Computed values

crystal, space group, case, theory, remark, result
IrSi, Pnma, stoichiometric crystal, RPBE + transition-state theory with r²SCAN vibrations, "the same calculation in r2SCAN missed its lab check on diffusion in compounds; the perfect crystal would probably distort at 0 K; a lower path may exist; the crystal distorts easily, so it may depend on the cell; may not be converged with the cell's size", "local Arrhenius slope −kB ∂ln D/∂(1/T) at 300 °C for net-transport, non-tracer D of Si along c 3.16 eV; log10 of the mass-transport (non-tracer) diffusion coefficient of Si along the c axis in cm²/s at 100 °C -46.7; log10 of the mass-transport (non-tracer) diffusion coefficient of Si along the c axis in cm²/s at 300 °C -31.8; log10 of the mass-transport (non-tracer) diffusion coefficient of Si along the c axis in cm²/s at 400 °C -27.7"
pentatungsten trisilicide (W5Si3), "I4/mcm, No. 140", stoichiometric crystal, PBEsol + transition-state theory with r²SCAN vibrations, the same calculation in r2SCAN missed its lab check on diffusion in compounds; leaves out a mechanism that could be faster; a lower path may exist, "Ea of Si net-transport diffusivity (not tracer) at 300 °C, ⊥ c 6.41 eV; log10[D_Si (cm² s⁻¹)] for net mass transport, not tracer diffusion, at 100 °C, ⊥ c -83.5; log10[D_Si (cm² s⁻¹)] for net mass transport, not tracer diffusion, at 300 °C, ⊥ c -53.3; log10[D_Si (cm² s⁻¹)] for net mass transport, not tracer diffusion, at 400 °C, ⊥ c -45.0"
lutetium monosilicide (LuSi), "Cmcm, No. 63", 0.2 at.% excess Lu, r²SCAN + transition-state theory with r²SCAN vibrations, this method missed its lab check on diffusion in compounds; a lower path may exist, "local Arrhenius slope −kB ∂ln D/∂(1/T) at 300 °C for net-transport, non-tracer D of Si along c 1.26 eV; log10 of the mass-transport (non-tracer) diffusion coefficient of Si along the c axis in cm²/s at 100 °C -19.7; log10 of the mass-transport (non-tracer) diffusion coefficient of Si along the c axis in cm²/s at 300 °C -13.8; log10 of the mass-transport (non-tracer) diffusion coefficient of Si along the c axis in cm²/s at 400 °C -12.1; D0,c(Si), net-transport diffusivity, not tracer 0.002 cm²/s; activation volume of the non-tracer, net-transport diffusivity of Si in the [001] direction 0.46 atomic volumes"
TiSi, Pnma, stoichiometric crystal, RPBE + transition-state theory with r²SCAN vibrations, the same calculation in r2SCAN missed its lab check on diffusion in compounds; leaves out a mechanism that could be faster; a lower path may exist, "diffusion activation energy Q of Si along [010] for net transport, not tracer diffusion, at 300 °C 2.76 eV; log10 of the mass-transport (non-tracer) diffusion coefficient of Si along the b axis in cm²/s at 100 °C -38.7; log10 of the mass-transport (non-tracer) diffusion coefficient of Si along the b axis in cm²/s at 300 °C -25.6; log10 of the mass-transport (non-tracer) diffusion coefficient of Si along the b axis in cm²/s at 400 °C -22.0"